Computed values

Formula & System & Functional & Remark & ²⁹Si isotropic hyperfine coupling constant [MHz] & ²⁹Si anisotropic HFCC A$_{aniso}$ (A∥ = A$_{iso}$ + 2A_aniso) [MHz] \\
\hline
4H-SiC & $\mathrm{Si_{C}}$–$\mathrm{Ti_{Si}}$ complex, 4H polytype, charge +1, spin 1/2, on the quasi-cubic site of C and the quasi-cubic site of Si, about C3v symmetry, nucleus: Si with 4 C at 1.89 to 1.90 Å, 3.36 Å from the atom with the most spin & r2SCAN on HSE06 geometries & the isotropic part lacks core polarization & -15.6 & -0.32 \\